When BaMgZn2 [R3m] (+2% uniaxial strain along [0001]) is calculated with DFT (r2SCAN), the density of states within about 0.2 eV of the Fermi energy is 0.704 states/eV per atom, the ⟨vF⟩ is 4.215 10⁵ m/s, the E(ε) − E(0) is 1.622 meV atom⁻¹ and the axial stress under uniaxial loading (tensile positive) is 0.881 GPa. We ran DFT (r2SCAN) on Hf7Te [Fm-3m] and found that its density of states within about 0.2 eV of the Fermi energy is 1.137 states/eV per atom, its arithmetic mean of the Voigt and Reuss shear moduli is 51.08 GPa, its VRH Young's modulus is 132.9 GPa, its single-crystal elastic constant C11 is 147.4 GPa, its single-crystal elastic constant C12 is 92.85 GPa and its single-crystal elastic constant C44 is 77.62 GPa. We ran DFT-PBEsol on WAl4 [I4/m] and found that its density of states within about 0.2 eV of the Fermi energy is 0.509 states/eV per atom. When Zr4TiC2Se [P-6m2] is calculated with DFT (LDA), the density of states within about 0.2 eV of the Fermi energy is 0.459 states/eV per atom. When Sr4Ni3Sb [Pmm2] is calculated with DFT-PBEsol, the density of states within about 0.2 eV of the Fermi energy is 0.638 states/eV per atom, the arithmetic mean of the Voigt and Reuss shear moduli is 18.81 GPa, the VRH Young's modulus is 48.41 GPa, the Poisson's ratio (Hill) is 0.287, the longitudinal sound velocity vl (polycrystalline) is 3.544 km s⁻¹ and the aggregate shear-wave velocity VS is 1.938 km s⁻¹. We ran DFT-PBEsol on Mo2Si [P-31m] and found that its density of states within about 0.2 eV of the Fermi energy is 0.469 states/eV per atom. When ScCo2Ga [Cmcm] is calculated with DFT (r2SCAN), the density of states within about 0.2 eV of the Fermi energy is 0.441 states/eV per atom, the spin polarization ratio near the Fermi energy is -0.88 % and the largest atomic spin magnetic moment is 1.250 μ_B. When CaAgTe2 [P4/mmm] is calculated with SG4, the density of states within about 0.2 eV of the Fermi energy is 0.490 states/eV per atom and the ⟨vF⟩ is 5.301 10⁵ m/s.